First-principles data

Compound  System  Functional  Remark  Result
Si2H6* → SiH3SiH2* + H* on Si-terminated C54-TiSi2(111) (8.8 preadsorbed Si/nm²)  simulation cell of 1.36 nm² in the surface plane  r²SCAN+rVV10//rev-vdW-DF2  the same calculation in rev-vdW-DF2 missed its lab check on clean surfaces' barriers; it binds differently on the clean surface  change in apparent activation energy relative to the clean surface, both measured from the gas phase 1.03 eV
interstitial N2 molecule in amorphous In-Ga-Zn oxide (In:Ga:Zn = 4:2:3)  average over void-adjacent sites, EF = EC, referenced to gas-phase N2  hybrid DFT (HSE06)  a learned potential made the glass; not checked against measurements; without dispersion  formation energy in charge state 0 1.72 eV